compound; system; theory; remark; length of the O–H bond [Å]; length of the O–Si bond [Å]; O–Si bond length to the adsorbate [Å]
amorphous SiO₂ surface at a coverage of 4.1 OH per nm²; "surface O atom (bonded to H and Si, and to Si of the adsorbate; 0.5 Å below the adsorbate-free surface's top heavy atom) beside intact adsorbed SiH2, coverage 0.69 per nm²"; r²SCAN+rVV10; "one small patch, and a learned potential made the glass; the surface is metastable, as it has a lower form; at best metastable, as a reacted form is lower"; 0.96; 1.68; 1.99